Zr3Au2In (P4/mmm), neutral Zr vacancy (next to 4 Au, 4 In and 4 Zr), 24-atom cell | r2SCAN | average outward breathing displacement of the defect's nearest neighbours: -0.041 Å | largest atomic shift in the host crystal: 0.096 Å
CaMg₈Rh₄ (C2/m), neutral Rh monovacancy, 26-atom supercell | r2SCAN | average outward breathing displacement of the defect's nearest neighbours: 0.046 Å | largest atomic shift in the host crystal: 0.133 Å
TiTaCo₂ (P4/mmm), neutral Co monovacancy, 32-atom supercell | r2SCAN | average outward breathing displacement of the defect's nearest neighbours: -0.014 Å | largest atomic shift in the host crystal: 0.135 Å
Sn₄Ge₄SSe₇ (Pm), neutral S antisite on the Se site (site 5 of 5), 32-atom supercell | r2SCAN+rVV10 | average outward breathing displacement of the defect's nearest neighbours: -0.089 Å | largest atomic shift in the host crystal: 0.098 Å
ScRh₄Ga₃ (R3̄m), neutral Sc monovacancy, 32-atom supercell | r2SCAN | average outward breathing displacement of the defect's nearest neighbours: -0.049 Å | largest atomic shift in the host crystal: 0.070 Å
Ge₇S₃Se₄ (Cm), neutral Se monovacancy (site 3 of 4), 42-atom supercell | PBEsol | average outward breathing displacement of the defect's nearest neighbours: -0.129 Å | largest atomic shift in the host crystal: 0.306 Å
Lu2TiO5 (P21/m), neutral O vacancy (next to 3 Lu and 1 Ti), 32-atom cell | r2SCAN | average outward breathing displacement of the defect's nearest neighbours: 0.009 Å | largest atomic shift in the host crystal: 0.153 Å
Mg₂NiCu₃ (R3̄m), neutral Cu monovacancy, 24-atom supercell | r2SCAN | average outward breathing displacement of the defect's nearest neighbours: -0.034 Å | largest atomic shift in the host crystal: 0.054 Å
ZrPt2Si2 (P4/nmm), neutral Zr-on-Pt antisite (5-fold site), 40-atom cell | PBEsol | average outward breathing displacement of the defect's nearest neighbours: 0.216 Å | largest atomic shift in the host crystal: 0.933 Å
In₈P₇Sb (R3m), neutral Sb antisite on the In site (site 7 of 8), 48-atom supercell | r2SCAN | average outward breathing displacement of the defect's nearest neighbours: 0.127 Å | largest atomic shift in the host crystal: 0.331 Å
Nb₄VC₂N₃ (Amm2), neutral vanadium monovacancy, 50-atom supercell | r2SCAN | average outward breathing displacement of the defect's nearest neighbours: 0.186 Å | largest atomic shift in the host crystal: 0.245 Å
CaMnIn₅ (P4/mmm), neutral In monovacancy (11-fold site), 28-atom supercell | r2SCAN | average outward breathing displacement of the defect's nearest neighbours: -0.046 Å | largest atomic shift in the host crystal: 0.110 Å
Ta6MoC7 (C2/m), neutral C vacancy (site 3 of 4), 42-atom cell | r2SCAN | average outward breathing displacement of the defect's nearest neighbours: 0.084 Å | largest atomic shift in the host crystal: 0.106 Å
BaLaF₅ (C2/c), neutral La antisite on the Ba site, 28-atom supercell | HSE06 | average outward breathing displacement of the defect's nearest neighbours: -0.093 Å | largest atomic shift in the host crystal: 0.337 Å
Sr₈Sb₅Te (I4̄), neutral Sb monovacancy (site 2 of 2), 28-atom supercell | r2SCAN | average outward breathing displacement of the defect's nearest neighbours: 0.142 Å | largest atomic shift in the host crystal: 0.228 Å
In2AlBSb4 (P1), neutral B vacancy, 32-atom cell | r2SCAN | average outward breathing displacement of the defect's nearest neighbours: -0.190 Å | largest atomic shift in the host crystal: 1.838 Å
CaNi₅Al₇ (Imm2), neutral Ni monovacancy (next to 6 Al and 4 Ni), 26-atom supercell | r2SCAN | average outward breathing displacement of the defect's nearest neighbours: 0.034 Å | largest atomic shift in the host crystal: 0.118 Å
Cs2HgI4 (P21), neutral I vacancy (site 3 of 4), 28-atom cell | PBEsol | average outward breathing displacement of the defect's nearest neighbours: 1.407 Å | largest atomic shift in the host crystal: 1.411 Å
Ga₂NP (P4̄m2), neutral N monovacancy, 32-atom supercell | r2SCAN | average outward breathing displacement of the defect's nearest neighbours: -0.005 Å | largest atomic shift in the host crystal: 0.095 Å
RuRhTe₄ (P2₁/c), neutral Ru monovacancy, 24-atom supercell | r2SCAN | average outward breathing displacement of the defect's nearest neighbours: 0.017 Å | largest atomic shift in the host crystal: 0.073 Å
CaZn₁₁ (I4₁/amd), neutral Zn monovacancy (site 3 of 3), 24-atom supercell | r2SCAN | average outward breathing displacement of the defect's nearest neighbours: -0.051 Å | largest atomic shift in the host crystal: 0.091 Å
MgHf₁₂Al₃ (P4/mmm), neutral Hf monovacancy (site 2 of 5), 32-atom supercell | r2SCAN | average outward breathing displacement of the defect's nearest neighbours: -0.043 Å | largest atomic shift in the host crystal: 0.108 Å
In₂Ga₂SnO₈ (C2/m), neutral O monovacancy (next to 3 Ga and 1 In), 39-atom supercell | r2SCAN | average outward breathing displacement of the defect's nearest neighbours: -0.049 Å | largest atomic shift in the host crystal: 0.544 Å
Pt₂GeSi (Pmc2₁), neutral Pt monovacancy (site 1 of 4), 32-atom supercell | r2SCAN | average outward breathing displacement of the defect's nearest neighbours: -0.106 Å | largest atomic shift in the host crystal: 0.261 Å